## double perovskite Sr₂YOsO₆, (0 1 0) surface plane, O termination above O and Sr, from the bulk band edges
r2SCAN meta-GGA results
electron affinity: 3.74 eV

## La₂Zn₂SbAsO₂ (space group P4mm), (0 0 1) surface plane, half a layer of Sb termination above La, from the bulk band edges
r2SCAN meta-GGA results
electron affinity: 4.77 eV